DFT results

At the DFT-HSE06 level, neutral C at an interstitial site in orthorhombic potassium metaniobate (30-atom simulation cell, with respect to the elemental phases) shows an E_f of 5.12 eV.

At the vdW-DF2 level, AuCuSi2 (P2/m) shows a N(E) within ~0.4 eV of EF of 0.153 states/eV per atom.

At the DFT-r2SCAN level, the (11-20) surface of PtAu3 (R-3m) (7.1 Å film) shows an average nearest-neighbor distance of 2.749 Å, a film thickness (nucleus to nucleus) of 5.724 Å and a minimum nearest-neighbour distance of 2.583 Å.

At the WC level, a (100)-oriented surface of calcium lanthanum nitride CaLa4N4 (No. 87) (film thickness 8.2 Å) shows a WF of 1.36 eV.

According to DFT (LDA), a (100)-oriented surface of ZrTi2In5 intermetallic (No. 139) (film thickness 10.6 Å) has a N(E) within ~0.2 eV of EF of 0.861 states/eV per atom.

According to HISS, a rubidium nickel tribromide(10-10) slab (No. 194) (film thickness 18.8 Å) (remark: not the ground state) has a calculated energy band gap of 4.08 eV.

At the DFT-PBEsol level, Sb-site S (site 3 of 3) in InAl5As3Sb3 (No. 156) (on 1 of 9 sublattice sites) shows a substitutional energy of -0.59 eV.

According to DFT-PBEsol, a Li6S2Se(101) slab (No. 139) (film thickness 7.9 Å) has an electron affinity of 1.67 eV.

According to DFT-PBEsol, Br-site I in Sr4BiTe2Br (No. 139) (on 1 of 4 sublattice sites) has a calculated largest Eg near the Fermi energy of 0.858 eV and a calculated occupied-unoccupied gap of 0.858 eV.

At the DFT-r2SCAN level, the (010) surface of Ca2PtAu (Amm2) (7.8 Å film) shows a WF of 3.03 eV.

At the DFT-PBEsol level, the (100) surface of CrAs2 (C2/m) (7.6 Å film) shows a magnetization M of 0.29 μB per atom.

According to DFT-PBEsol, a (110)-oriented surface of MnAu2Zn intermetallic (No. 225) (film thickness 8.9 Å) has a specific surface energy of 1.20 J m-2.

At the DFT-PBEsol level, the calcium magnesium germanide CaMgGe (No. 129) shows a volume per atom of 23.2 A^3/atom.

At the DFT-HSE06 level, Ga-site Ge (site 4 of 4) in Ga2Al2AsSb3 (No. 6) (on 1 of 8 sublattice sites) shows a calculated largest Eg near the Fermi energy of 0.545 eV and a calculated occupied-unoccupied gap of 0.000 eV.

At the PET-OMAD-S (machine-learned potential) level, a (10-10)-oriented surface of CaZnSn intermetallic (No. 186) (film thickness 8.0 Å) shows a specific surface energy of 1.21 J m-2.

According to SevenNet-l3i5 (machine-learned potential), a MgZn2-type CaCd2(10-10) slab (film thickness 10.3 Å) has a specific surface energy of 0.38 J m-2.

According to DFT-r2SCAN, AuAsO3 (No. 12) has a formation energy of -0.83 eV atom⁻¹.

At the DFT-HSE06 level, Ta-site W in Ta2Nb2Mn intermetallic (No. 139) (on 1 of 10 sublattice sites) (remark: doubtful: it includes the strain energy of another functional's geometry) shows a substitutional energy of 0.45 eV.

At the HSE12+SOC level, a (110)-oriented surface of MgYAuAg intermetallic (No. 216) (film thickness 7.3 Å) shows a N(E) within ~0.2 eV of EF of 0.422 states/eV per atom.

At the DFT-HSE06 level, a (11-20)-oriented surface of tantalum chromium gallium carbide TaCrGaC (No. 164) (film thickness 7.5 Å) (remark: doubtful: it includes the strain energy of another functional's geometry) shows a specific surface energy of 1.53 J m-2.

According to DFT-r2SCAN, a (100)-oriented surface of barium gallium aluminum telluride BaGaAlTe4 (No. 125) (film thickness 12.6 Å) has a specific surface energy of 0.22 J m-2.

According to DFT-r2SCAN, Li-site Pt (site 1 of 3) in lithium tantalum oxide Li7TaO6 (No. 146) (on 1 of 28 sublattice sites) has a calculated largest Eg near the Fermi energy of 1.418 eV and a calculated occupied-unoccupied gap of 1.418 eV.

According to DFT-r2SCAN, Sb substituting for P in BaFe2P2O8 (R-3) (1 in 8) has a total spin magnetic moment of the cell of 32 Bohr magnetons and a largest on-site spin moment of 3.600 Bohr magnetons.

At the DD-r²SCANH level, C-site P in PbCO2Cl (No. 12) (on 1 of 8 sublattice sites) shows a total spin magnetic moment of the cell of 1 Bohr magnetons.